First-principles data

chalcopyrite-type LiPN<sub>2</sub>, (1 0 1) facet, terminated by half a layer of N over Li by DFT (r2SCAN) => offset of occupied surface levels above the VB edge 1.57 eV, empty surface state depth below E<sub>C</sub> 0.96 eV, mean of the two principal surface stresses (tension positive) -1.0 N/m
cubic diamond (C), cerium at a substitutional site by hybrid DFT (HSE06) => ε(+2/+1) − E<sub>v</sub> 0.70 eV, E<sub>c</sub> − ε(+2/+1) 4.61 eV, ε(+1/0) − E<sub>v</sub> 1.39 eV, E<sub>c</sub> − ε(+1/0) 3.92 eV, ε(0/-1) − E<sub>v</sub> 4.82 eV, E<sub>c</sub> − ε(0/-1) 0.48 eV
w-BAs, (10-11) facet, terminated by B over As, from the bulk band edges by hybrid DFT (HSE06) => ionisation energy 4.95 eV
HgCd2S3 in Cc, Li on Hg's site by hybrid DFT (HSE06) (remark: further charges may be stable) => ε(+1/-1) − E<sub>v</sub> 0.21 eV, E<sub>c</sub> − ε(+1/-1) 1.31 eV